Calculated properties

Compound; Space group; Case; Theory; Remark; Result
PdCd3; No. 221; Co replacing Pd, sublattice concentration 1/8; r²SCAN; doubtful; "total spin magnetic moment of the cell 1.749 μB; largest atomic spin magnetic moment 1.938 μB"
Bi3SbTe6; Cm; -; PBE+D3(BJ); -; "lattice parameter a 20.28 angstrom; unit-cell parameter b 4.355 angstrom; unit-cell parameter c 7.553 angstrom; calculated density 7.595 g cm⁻³; avg. NN distance rNN 3.069 angstrom; angle β between the conventional lattice vectors a and c 97.08 °"
zinc-blende AlP; F-43m; (110) surface, 15.6 Å film; HSE; -; ionisation energy 6.25 eV
Zn4HfSnO8; F-43m; -; GGA-PBE; doubtful; harmonic average of the effective mass of holes over crystal directions 1.772 mₑ
ScVTe10; No. 38; 2D sheet, thickness 1 layer; LDA; doubtful; net magnetization 0.05 μB/atom
CsCl-type CoSi; -; (110)-oriented surface, film thickness 5.8 Å; GGA-PBE; doubtful: it includes the strain energy of another functional's geometry; specific surface energy 0.92 J m-2
SnSb; No. 119; (100)-oriented surface, film thickness 6.1 Å; optB88-vdW; -; specific surface energy 0.39 J m-2
CdZnS2; R3m; (11-20) surface, 7.9 Å film; LDA; -; ionisation energy 6.30 eV
rocksalt SrTe; -; (110)-oriented surface, film thickness 11.7 Å; GGA-PBEsol; -; specific surface energy 0.65 J m-2
RbLuOS; No. 160; (11-20)-oriented surface, film thickness 7.4 Å; MACE-MPA-0 (machine-learned potential); -; specific surface energy 0.28 J m-2
BaCaW2O8; No. 82; -; GGA-PBEsol; -; bulk modulus K 69 GPa
SrCa2F6; No. 164; (10-10)-oriented surface, film thickness 13.6 Å; r²SCAN; -; electron affinity (EA) 0.93 eV